Calculated properties

[r²SCAN+rVV10 with HSE06 band edges] tetragonal Mg2NF(101)/monoclinic V2Se9(110): hole barrier from Mg2NF into V2Se9 = -0.73 eV, electron barrier from V2Se9 into Mg2NF = 1.41 eV